Compound; System; Theory; Shortest nonbonded distance from adsorbate Cl to surface F [Å]; Largest change in Cl-F bond length on adsorption [Å]
ClF3 on the fluorinated anatase TiO2(101) surface, terminal F 5.2 nm⁻², bridging F 5.2 nm⁻²; coverage 0.86 per nm², intact; r²SCAN+rVV10; 2.73; 0.030